Simulation summary

compound	symmetry	system	functional	remark	substitution energy [eV]
monoclinic CaGe$_2$O$_5$	-	zinc on the germanium site (6-fold site), 1 in 8	PBEsol+D3	doubtful: it includes the strain energy of another functional's geometry	4.31
NiAs-type AlAs	P63/mmc	Mn substituting for Al, 1 in 18	DFT-r2SCAN	-	-0.15
HfNiAl	P-62m, hexagonal	iron on the nickel site (6-fold site), 1 in 9	MACE-MPA-0 (machine-learned potential)	-	1.01
Mo3Al2C	P4132	Hg substituting for Al, 1 in 8	DFT (LDA)	doubtful: it includes the strain energy of another functional's geometry	0.74
CaCo2SiGe	I4mm	Sn substituting for Si, 1 in 5	DFT (LDA)	doubtful: it includes the strain energy of another functional's geometry	1.51
SrAg$_2$SiTe$_4$	I222, orthorhombic	indium on the silicon site, 1 in 4	DFT-PBEsol	-	-0.44
body-centered cubic Au	-	substitutional titanium atom, 1 in 32	BEEF-vdW	doubtful: it includes the strain energy of another functional's geometry	-0.72
ZrTi$_2$TaN$_4$	P2/m, monoclinic	fluorine on the nitrogen site (next to 2 Ta, 3 Ti and 1 Zr), 1 in 16	BEEF-vdW	doubtful: it includes the strain energy of another functional's geometry	-0.54
NbRh	Pmma	Cr substituting for Nb (site 1 of 2), 1 in 12	DFT-PBEsol	-	0.82
BaSi2	P4332	Ca substituting for Ba, 1 in 16	rev-vdW-DF2	doubtful: it includes the strain energy of another functional's geometry	0.26
Zr$_5$C$_3$Sn$_2$	C2/m, monoclinic	nitrogen on the carbon site (site 2 of 2), 1 in 9	DFT-r2SCAN	-	-1.54
Ge$_5$Si$_{11}$	Cm, monoclinic	lead on the silicon site (site 11 of 11), 1 in 22	SevenNet-0 (machine-learned potential)	-	1.58
kesterite-type ZnCu$_{2}$GeS$_{4}$	-	In$_\text{Cu}$ center (site 1 of 2), 1 out of 8	DFT-PBEsol	-	1.72
W2C	P-31m	Au substituting for W, 1 in 18	PET-MAD-S 1.6 (machine-learned potential)	-	3.17
CaSn2O4	Imma	Sb substituting for Sn (6-fold site), 1 in 8	rSCAN	doubtful: it includes the strain energy of another functional's geometry	1.89
SrYF$_5$	C2/c, monoclinic	bromine on the fluorine site (2-fold site), 1 in 20	DFT-PBEsol	-	3.70
Co$_{23}$B$_6$	Fm-3m, cubic	lithium on the cobalt site (next to 3 B), 1 in 23	DFT-r2SCAN	-	0.66
La$_2$Pd$_4$GaAs$_3$	C222, orthorhombic	silver on the palladium site (site 3 of 3), 1 in 12	MS-PBEl	doubtful: it includes the strain energy of another functional's geometry	1.32
Zr4WZn3	P4/mmm	Ag substituting for Zn (next to 1 W, 5 Zn and 8 Zr), 1 in 12	DFT-HSE06	-	0.75
ZrPd$_6$In	P4/mmm, tetragonal	hafnium on the zirconium site, 1 in 4	DFT-r2SCAN	-	-0.16
Fe$_5$Si$_3$	P6$_3$/mcm, hexagonal	nickel on the silicon site, 1 in 12	MACE-MPA-0 (machine-learned potential)	-	1.73
D03 Fe$_3$Ga	-	gold on the iron site (next to 4 Fe and 4 Ga), 1 in 24	r²SCAN+rVV10	-	0.12
Cd$_4$Hg$_3$Te$_7$	R3m, rhombohedral	magnesium on the cadmium site (site 3 of 4), 1 in 12	PET-OMat-S (machine-learned potential)	-	-0.82
InGa$_3$N$_4$	P3m1, trigonal	tin on the gallium site (site 3 of 6), 1 in 18	DFT-r2SCAN	-	2.56
Au$_5$AgGa	P4/mmm, tetragonal	lithium on the gallium site, 1 in 4	DFT-r2SCAN	-	-0.26
orthorhombic LaScCu4	Cmmm, #65	substitutional Fe on the Cu site, substituted fraction x = 1/16	N12	doubtful: it includes the strain energy of another functional's geometry	0.93
clinopyroxene MgGeO$_3$	C2/c, monoclinic	tin on the germanium site, 1 in 8	MACE-MPA-0 (machine-learned potential)	-	1.15
Ru3Sn7	Im-3m	Sb substituting for Sn (4-fold site), 1 in 28	DFT-HSE06	doubtful: it includes the strain energy of another functional's geometry	-0.28
La$_3$Rh$_2$C$_2$N$_3$	I4/mmm, tetragonal	oxygen on the carbon site, 1 in 10	MACE-MPA-0 (machine-learned potential)	-	-0.66
Sn$_3$Te	P4/mmm, tetragonal	lead on the tin site (next to 4 Sn and 2 Te), 1 in 24	DFT-HSE06	-	-0.04
LaRh2GaGe	I4mm	Sn substituting for Ga, 1 in 5	DFT-HSE06	-	0.41
chalcopyrite AgInS2	I-42d	Si substituting for In, 1 in 8	DFT-PBEsol	-	0.80